First-principles data

DFT-r2SCAN run on tetragonal MoKCs₂BrF₅ (I4mm, no. 107) (remark: doubtful: the cell and its end members may not have kept one structure) finished: mixing enthalpy with respect to Fm3̄m Cs₂KMoBr₆ and Fm3̄m Cs₂KMoF₆ = 51.10 meV/atom
DFT-r2SCAN run on orthorhombic MoKCs₂Br₃F₃ (Fmm2, no. 42) (remark: doubtful: the cell and its end members may not have kept one structure) finished: mixing enthalpy with respect to Fm3̄m Cs₂KMoBr₆ and Fm3̄m Cs₂KMoF₆ = 59.34 meV/atom